Computed values

compound	space group	case	theory	remark	result
(110) tetragonal Mg2AuSn surface	P4/mmm, no. 123	6.9 Å film	MS-B86bl	doubtful	electronic DOS in a window of about ±0.2 eV centered on the Fermi energy 0.475 states/eV per atom
orthorhombic Cs4Au3Ag	Pmm2, no. 25	Zn incorporated on the Ag sublattice, 1 in 4	PET-OMAD-S+D3(BJ) (machine-learned potential)	-	energy of substitution -0.26 eV
(10-11) hexagonal ScCo6Ge6 surface	P6/mmm, no. 191	11.3 Å film	PBEsol	-	electronic DOS in a window of about ±0.2 eV centered on the Fermi energy 0.720 states/eV per atom
monoclinic MoReS3Se	P2/m, no. 10	two-dimensional crystal, 4 layers	HSE06+D3(BJ)	-	electron work function 4.37 eV
GaAl4PAs4	Cm	(010) surface, 6.0 Å film	GAM	-	γ_surf 0.69 J/m²
Ir2BiO6	P-31m	(11-20) surface, 7.9 Å film	HISS	not the ground state; doubtful: it includes the strain energy of another functional's geometry	γ_surf 1.12 J/m²
(001) orthorhombic Hf3CoGe2 surface	Pnma, no. 62	10.3 Å film	r2SCAN	-	γ_surf 1.91 J/m²
rhombohedral La8Co3Pd	R-3m, no. 166	-	SOGGA	-	atomic volume 27.5 Å³/atom
monoclinic Ba4Au2AsP	P2/m, no. 10	Si incorporated on the P sublattice, 1 in 4	AM05	-	calculated gap between the highest occupied and lowest unoccupied levels 0.000 eV
orthorhombic Ag2HgGeS2Te2	Fmm2, no. 42	-	HSE06	doubtful	calculated E_gap 0.41 eV
orthorhombic Cd4SSe3	Amm2, no. 38	neutral S self-interstitial, 32-atom cell, from the pure elements	MACE-MPA-0 (machine-learned potential)	-	formation energy E_f 1.18 eV
(11-20) rhombohedral RaRhF6 surface	R-3m, no. 166	3.8 Å film	HSE06	-	net magnetic moment μ 0.12 Bohr magnetons per atom